According to CCSD(T)//ωB97X-D3(BJ), the gas-phase silylation MoO2I2 + SiHCl3 → MoO2(SiCl3)I + HI (remark: not checked against measurements; its basis overbinds saddles with such heavy atoms, so the barrier is probably too low) has an activation enthalpy at 298 K (from separated reactants, singlet path) of 164.3 kJ/mol.
At the PBE0-D3(BJ)//ωB97X-D3(BJ) level, the protonolysis reaction SiF$_4$(g) + CH$_3$CH(CH$_3$)OH(g) → SiF$_3$OCH(CH$_3$)$_2$(g) + HF(g) (remark: the same calculation in ωB97M-V missed its lab check on activation energies) shows an activation enthalpy at 298 K (from separated reactants, singlet path) of 63.3 kJ/mol.
At the r²SCAN-D4//ωB97X-D3(BJ) level, the gas-phase oxidative addition of NH$_3$ to Mo(CH$_2$CHCHCH$_2$)$_2$ to form MoH(CH$_2$CHCHCH$_2$)$_2$(NH$_2$) (remark: the same calculation in ωB97M-V missed its lab check on activation energies) shows an activation enthalpy at 298 K (from separated reactants, singlet path) of 3.3 kJ/mol.
At the r²SCAN-D4//ωB97X-D3(BJ) level, the gas-phase ligand exchange In(CH3)3 + Si(CH3)3(N(CH3)2) → In(N(CH3)2)(CH3)2 + Si(CH3)4 (remark: not checked against measurements) shows an activation enthalpy at 298 K (from separated reactants, singlet path) of 113.6 kJ/mol.
At the PBE0-D3(BJ)//ωB97X-D3(BJ) level, the gas-phase oxidative addition of CH$_3$OH to Ir(CH$_2$CHCH$_2$)(CO)$_3$ to form IrH(CH$_2$CHCH$_2$)(CH$_3$O)(CO)$_3$ (remark: the same calculation in ωB97M-V missed its lab check on activation energies) shows an activation enthalpy at 298 K (from separated reactants, singlet path) of 192.6 kJ/mol.
At the CCSD(T)//ωB97X-D3(BJ) (ωB97X-V for some structures) level, the gas-phase oxidative addition of HF to Ru(C$_6$H$_6$) to form RuH(C$_6$H$_6$)F (remark: the same calculation in ωB97M-V missed its lab check on activation energies; its basis overbinds saddles with such heavy atoms, so the barrier is probably too low) shows an activation enthalpy at 298 K (from separated reactants, triplet path) of 33.5 kJ/mol.
According to r²SCAN-D4//ωB97X-D3(BJ), the gas-phase ligand exchange NbCl5 + GeH4 → NbHCl4 + GeH3Cl (remark: not checked against measurements) has an activation enthalpy at 298 K (from separated reactants, singlet path) of 88.8 kJ/mol.
At the r²SCAN-D4//ωB97X-D3(BJ) level, the gas-phase reaction CpTa(CO)₄ + HCOOH → Ta(HCOO)(CO)$_4$ + cyclopentadiene (remark: the same calculation in ωB97M-V missed its lab check on activation energies) shows an activation enthalpy at 298 K (from separated reactants, singlet path) of 113.2 kJ/mol.
At the r²SCAN-D4//ωB97X-D3(BJ) level, the gas-phase protolysis Pt(CH3)(OH)(CO)2 + H2O → Pt(OH)2(CO)2 + CH4 (remark: the same calculation in ωB97M-V missed its lab check on activation energies) shows an activation enthalpy at 298 K (from separated reactants, singlet path) of 174.7 kJ/mol.